Computed values

CAM-B3LYP run on PbHfSe₃ (Amm2) finished: calculated lowest direct bandgap = 4.253 eV
LC-ωPBE run on CsSbN₂ (Fd3̄m), P = 4 GPa finished: calculated lowest direct bandgap = 7.731 eV
HISS+SOC run on Rb₂TiWN₄ (I4̄), (001) in-plane biaxial strain of +1% finished: calculated lowest direct bandgap = 3.295 eV, m_h* (harmonic average over directions) = 0.672 mₑ, energy relative to the unstrained structure = 1.134 meV per atom, average of the two in-plane principal stresses (tension taken as positive) = 0.974 GPa
hybrid DFT (HSE06) run on Lu₂CS (R3̄m), at the lattice parameters of Y₂CS finished: calculated lowest direct bandgap = 1.163 eV